Computed values

Co(SO4)F [P-1] was studied in r2SCAN+U+rVV10, where its bulk modulus B$_0$ equals 58 GPa.
Within r2SCAN+rVV10, the (10-10) surface plane of hexagonal In$_3$Li$_3$Sn$_5$ [P6$_3$mc, no. 186] is found to have a work function φ of 3.79 eV.
tetragonal AlBiO$_4$ [I4$_1$md, no. 109] was studied in r2SCAN meta-GGA, where its elastic shear modulus equals 89 GPa and its Young's modulus equals 230 GPa.
K$_2$O$_8$V$_3$ fresnoite was studied in r2SCAN+U, where its elastic shear modulus equals 19 GPa and its Young's modulus equals 50 GPa.